{"formula": "tetragonal Sc2Ni2In intermetallic", "sg": "P4/mbm", "case": "(100) surface, 3.5 Å slab", "xc": "DFT (PBEsol)", "surface energy [J/m²]": 1.6}
{"formula": "tetragonal PtPd5Ag4 intermetallic", "sg": "P4/mmm", "case": "(110) surface, 5.9 Å slab", "xc": "r2SCAN meta-GGA", "mean distance to the nearest neighbour [Å]": 2.755, "distance between the film's outermost nuclei [Å]": 4.109, "shortest distance between two atoms [Å]": 2.661}
{"formula": "tetragonal YC2", "case": "Nb_Y center, sublattice concentration 1/8", "xc": "BEEF-vdW", "density of states within about 0.4 eV of the Fermi level [states/eV per atom]": 0.285}
{"formula": "rhombohedral Ca2AuO2Cl", "sg": "R-3m", "xc": "SevenNet-l3i5 (machine-learned potential)", "volume [Å³ per atom]": 19}
{"formula": "tetragonal ordered HfIn0.5Al0.5", "sg": "P4/mmm", "xc": "DFT-LDA", "density of states within about 0.4 eV of the Fermi level [states/eV per atom]": 0.664}
{"formula": "trigonal SrSiV2O8", "sg": "P-3", "xc": "PET-OMat-S (machine-learned potential)", "lowest optical phonon at the zone centre (negative if imaginary) [cm⁻¹]": 22.54}
{"formula": "orthorhombic tantalum molybdenum sulfide TaMoS4", "sg": "Pmma", "case": "2D sheet, thickness 1 layer", "xc": "rVV10", "density of states within about 0.2 eV of the Fermi level [states/eV per atom]": 0.490}
{"formula": "NbO-type MoN", "xc": "HSE06 hybrid DFT", "density of states within about 0.4 eV of the Fermi level [states/eV per atom]": 0.256}
{"formula": "tetragonal Pt3AuZn4 intermetallic", "sg": "P4/mmm", "case": "Fe_Pt center (site 2 of 2), sublattice concentration 1/12", "xc": "r2SCAN meta-GGA", "lattice constant a [Å]": 2.852, "lattice constant c [Å]": 14.26, "mean distance from the doped site to its 12 nearest neighbours [Å]": 2.710, "change in volume per atom [%]": -0.351}
{"formula": "trigonal Cu2Al3 intermetallic", "sg": "P-3m1", "case": "(11-20) surface, 6.1 Å slab", "xc": "DFT (PBEsol)", "work function [eV]": 4.6}
{"formula": "monoclinic ordered InSb2Te0.5Se3.5", "sg": "Pm", "xc": "rev-vdW-DF2", "mean distance from Te to its 3 nearest neighbours [Å]": 2.999, "mean distance from Se to its 3 nearest neighbours [Å]": 2.887}
{"formula": "monoclinic ordered MoS0.5SeTe0.5", "sg": "Cm", "case": "2D sheet, 3L", "xc": "HISS", "theoretical smallest direct gap [eV]": 1.415}
{"formula": "monoclinic cobalt palladium silicide CoPd3Si4", "sg": "Pm", "case": "Al_Co center, sublattice concentration 1/4", "xc": "HSE06 hybrid DFT", "density of states within about 0.4 eV of the Fermi level [states/eV per atom]": 0.227}
{"formula": "Mg4GaSn", "case": "(101) film, about 11 Å thick ({111} on the underlying cubic axes), with Cd for the outermost Mg", "xc": "HSE06 hybrid DFT", "theoretical band gap [eV]": 0.0}
{"formula": "tetragonal CaNi2SiAs", "sg": "I4mm", "xc": "r2SCAN meta-GGA", "density of states within about 0.2 eV of the Fermi level [states/eV per atom]": 0.603}
{"formula": "MgLaIrGe2", "sg": "I-4m2", "case": "(100) surface, 12.5 Å film", "xc": "r2SCAN meta-GGA", "work function [eV]": 3.6}
{"formula": "rhombohedral ordered InP0.875Sb0.125", "sg": "R3m", "case": "neutral Sb_P center (site 2 of 7), pure-element reservoirs, 48-atom supercell", "xc": "r2SCAN+rVV10", "remark": "doubtful: it includes the strain energy of another functional's geometry", "defect formation energy [eV]": 0.5}
{"formula": "trigonal Co2NiAl3 intermetallic", "sg": "P3m1", "case": "(11-20) surface, 4.0 Å slab", "xc": "PBEsol+SOC", "density of states within about 0.2 eV of the Fermi level [states/eV per atom]": 0.908, "largest spin moment on one atom [μB]": 1.670, "largest orbital moment on one atom, in size [μB]": 0.090}
{"formula": "InGaAlSb3", "sg": "P3m1", "xc": "DFT (PBEsol)", "energy of formation [eV per atom]": -0.1}
{"formula": "rhombohedral Sc2GeTe", "sg": "R3m", "case": "Se_Te center, sublattice concentration 1/7", "xc": "r2SCAN meta-GGA", "density of states within about 0.4 eV of the Fermi level [states/eV per atom]": 0.263}
{"formula": "tetragonal Zr2MnRh intermetallic", "sg": "P4/mmm", "xc": "r2SCAN meta-GGA", "mean Fermi velocity [10⁵ m/s]": 3.389, "shear modulus (Hill average) [GPa]": 70.73, "Young's modulus (Hill average) [GPa]": 186.4, "elastic constant C11 [GPa]": 301.6, "elastic constant C12 [GPa]": 103.6, "elastic constant C13 [GPa]": 104.2}
{"formula": "rhombohedral ordered Ba0.5Sr0.5Te", "sg": "R3m", "case": "neutral V_Te center (site 2 of 2), pure-element reservoirs, 28-atom supercell", "xc": "SevenNet-l3i5 (machine-learned potential)", "defect formation energy [eV]": 2.2}
{"formula": "cubic Ti2MoCu intermetallic", "sg": "Fm-3m", "xc": "WC", "density of states within about 0.2 eV of the Fermi level [states/eV per atom]": 0.813, "mean Fermi velocity [10⁵ m/s]": 3.406}
{"formula": "rhombohedral SrIrZn2 intermetallic", "sg": "R-3m", "case": "(11-20) surface, 4.3 Å slab", "xc": "MS-B86bl", "remark": "doubtful: it includes the strain energy of another functional's geometry", "surface energy [J/m²]": 0.9}